Computed values

According to harmonic transition-state theory on RPBE//rev-vdW-DF2, the reaction Ru(PhEt)(chd)* → Ru(cyclo[CH2CHCHCHCHCH])(PhEt)* + H* on Ru(0001) (PhEt: ethylbenzene, chd: 1,3-cyclohexadiene) (remark: an adsorbate's ring lies on the surface, and has nearly left its metal) has a log10(k_rev/s⁻¹) at 300 °C, per site at unit coverages of 0.7.
At the HSE06 hybrid DFT level, Cu on Cd's site in Mg3CdTe4 in P-43m (an ordered alloy, with the pure elements as reservoirs) (remark: not checked against measurements) shows a defect formation energy at mid-gap of 1.07 eV, a most stable charge state with the Fermi level at midgap of -1 e, a defect formation energy of the +1 charge state for EF at the valence band edge of 1.75 eV, a defect formation energy of the 0 charge state for EF at the valence band edge of 1.76 eV and a defect formation energy of the -1 charge state for EF at the valence band edge of 2.44 eV.
At the r²SCAN+rVV10 with HSE06 band edges + a hydrogenic model with r²SCAN's band mass level, Y on Ge's site in Ge4SeS3 in P-1 (an ordered alloy, on the 2i site with 3 S neighbours at a mean 2.44 Å, in the growth that favours it most, with chemical potentials relative to the elements of -5.18 eV for Y and 0 eV for Ge) (remark: not converged with the cell's size; not checked against measurements) shows a defect formation energy of the 0 charge state for EF at the valence band edge of 1.99 eV.
According to HSE06-D3(BJ)//r²SCAN+rVV10, the reaction Sn* + 4 F* + 4 Zn(C2H5)2(g) → Sn vacancy + Sn(C2H5)4(g) + 4 ZnF(C2H5)(g) at a top Sn atom (originally bonded to 6 F) on (001) surface of SnF4 (cell area 1.65 nm²) (remark: r2SCAN+rVV10 missed its lab check on which materials etch) has an overall reaction energy per removed atom of 2.06 eV.